Computed values

[r2SCAN meta-GGA] Ir2Cu3Al3 (P3m1, No. 156): D(E) averaged from about 0.4 eV below to about 0.4 eV above E_F = 0.348 states/eV per atom
[DFT-LDA] 6R-TaS2, I at the S position (I_S) (site 1 of 4), 25% I-doped: D(E) averaged from about 0.4 eV below to about 0.4 eV above E_F = 0.562 states/eV per atom